{"formula": "(CH3)2AlCl adsorbed on unterminated GaN(10-10)", "case": "undissociated, 1.01 molecules/nm²", "xc": "r2SCAN+rVV10", "remark": "not checked against measurements; at best metastable, as a reacted form is lower in r2SCAN+rVV10", "adsorption energy referenced to ½ [Me2AlCl]2 [eV]": -2.24}
{"formula": "AlCl3 adsorbed on the bare (100) facet of Ni", "case": "undissociated, 1.04 molecules/nm²", "xc": "rev-vdW-DF2", "remark": "the same calculation in r2SCAN+rVV10 missed its lab check; at best metastable, as a reacted form is lower in r2SCAN+rVV10", "E_ads (vs. ½ Al2Cl6) [eV]": -1.54}
{"formula": "AlMe2Cl adsorbed on Ge(100)-(2×1), with one OH and one H on each dimer, and every OH on the same side of the row", "case": "undissociated, 0.78 molecules/nm²", "xc": "RPBE-D3//r2SCAN+rVV10", "remark": "not checked against measurements", "adsorption energy referenced to ½ [Me2AlCl]2 [eV]": -1.03}
{"formula": "surface-bound S atom on the Al-terminated RuAl(100) slab", "case": "S coverage 1.4 atoms/nm², lowest-energy site", "xc": "rev-vdW-DF2", "remark": "this method missed its lab check on pure metals", "reaction energy for H2S(g) → S(ads) + H2(g) (negative if exothermic) [eV]": -1.89}